DFT results

Ni3PdCd8 [Pm-3m], on the lattice of Ni3PdIn8 / r2SCAN (remark: without LO-TO splitting) / highest zone-center phonon 177 cm⁻¹